Compound; Symmetry; Case; Method; Remark; E_vac − EF [eV]
Ti5TaCo4; P4/mmm; (110) surface, 6.3 Å film; r2SCAN meta-GGA; doubtful; 4.19
Cu₃Ag(11-20) surface; R-3m, #166; 5.3 Å thick layer; r²SCAN+D3(BJ)-ATM; -; 4.31
Al₂Ru(001) surface; I4/mmm, #139; 8.4 Å thick layer; HSE06 hybrid DFT; -; 2.87
BiGaNi₂Hf₂(100) surface; I-42d, #122; 8.5 Å thick layer; optB86b-vdW; -; 4.15
Ru₂Mo; -; film, in (0001) orientation,, about 13 Å thick, with nickel in place of the outermost ruthenium; DFT (PBEsol); -; 4.36
ZnTa₂Ti₂(100) surface; Fmmm, #69; 6.9 Å thick layer; r²SCAN+SOC; -; 3.95
TaNi2Al5; I4/mmm; (100) surface, 5.9 Å film; r2SCAN meta-GGA; -; 4.49
PtTiSi₂(010) surface; Pmn2₁, #31; 11.1 Å thick layer; BEEF-vdW; -; 4.20